First-principles data

| Formula | System | Theory | Remark | N↑ − N↓ in the atom's Voronoi cell [electrons] |
|---|---|---|---|---|
| silicon | Zn_{Si}-Ge_{Si}, charge 0, spin 1, about Cs symmetry, nucleus: Si with 3 Si at 2.35 to 2.36 Å and 1 Ge at 2.40 Å, 2.4 Å from the atom with the most spin, mean of 2 alike | PBEsol on HSE06 geometries | the ground state is unsure | 0.041 |
| β-silicon nitride | O_{i}-P_{Si}, charge 0, spin 1/2, about Cs symmetry, nucleus: P with 1 O at 1.49 Å and 3 N at 1.66 to 1.69 Å, part of the defect, 3.0 Å from the atom with the most spin | r2SCAN on HSE06 geometries | - | -0.001 |
| 4H-silicon carbide | Cr_{Si}, 4H polytype, charge 0, spin 1, on the quasi-cubic site of Si, about C3v symmetry, nucleus: Si with 4 C at 1.88 to 1.90 Å, 3.12 Å from the atom with the most spin, mean of 3 alike | r2SCAN on HSE06 geometries | - | 0.010 |
| ferroelectric orthorhombic hafnium oxide | Vac_{O}-Vac_{O}, charge -1, spin 1/2, on the O site with 4 Hf at a mean 2.18 Å and the O site with 4 Hf at a mean 2.18 Å, about C1 symmetry, nucleus: Hf with 6 O at 2.09 to 2.33 Å, 3.39 Å from the atom with the most spin | PBEsol on HSE06 geometries | this charge is never the stable one; the electron may be partly the host's own | 0.096 |